Computed values

r2SCAN+rVV10 gives CaMn2PAs (P3m1) (at 2 GPa) a density of states within about 0.2 eV of the Fermi level of 0.064 states/eV per atom and a largest spin moment on one atom of 4.015 μB.